r²SCAN predicts that Li3Nb4O8 (P-3m1) has a computed band gap of 0.00 eV.
HSE06 gives Sr4Cd2As2Se3 (#164) a computed band gap of 1.40 eV.
r²SCAN gives MgTa36Si17C18 (P-6m2) a computed band gap of 0.00 eV.
HSE06 predicts that Bi5Nb2O12 (#12) has a computed band gap of 1.62 eV.
r²SCAN gives MgMn3Au2Te12 (P21) a computed band gap of 0.00 eV.
r²SCAN predicts that CsCo24Ge26 (#191) has a computed band gap of 0.00 eV.
HSE06 gives FrRbS (#166) a computed band gap of 2.54 eV.
r²SCAN predicts that CaTa2Ru3 (#123) has a computed band gap of 0.00 eV.